DFT results

The band of the O-H stretch of OH bonded to Si (one mode per cell) at the reacting site after the step O-HfI3* + H2O → O-HfI2(OH)* + HI (earlier: HfI4 binds at O-H and loses I as HI) on α-cristobalite SiO2(101) surface with 4.9 single silanol groups per nm² (slab model with a cell area of 1.6 nm²) was studied in PBEsol (remark: such values missed their lab check in r2SCAN+rVV10; the product may have lower forms), where its wave number (harmonic) equals 3623 cm^-1.